First-principles data

ωB97X-D3(BJ) predicts that gaseous Sc(OEt)3⁺ (doublet, cation of: triethoxoscandium) has a Hirshfeld charge of the scandium atom of 0.90 e, a least positive Hirshfeld charge on one ethoxo ligand of -0.14 e, a most positive Hirshfeld charge on one ethoxo ligand of 0.37 e, a Sc Hirshfeld spin population of 0.01, a lowest Hirshfeld spin population on one ethoxo ligand of 0.01 and a highest Hirshfeld spin population on one ethoxo ligand of 0.96.
ωB97X-D3(BJ) gives gaseous Sc(NH2)(NEtMe)2 (name: amidobis(ethylmethylamido)scandium) a Hirshfeld charge of the scandium atom of 0.67 e, a Hirshfeld charge on the NH2 ligand of -0.27 e, a least positive Hirshfeld charge on one ethylmethylamido ligand of -0.21 e and a most positive Hirshfeld charge on one ethylmethylamido ligand of -0.18 e.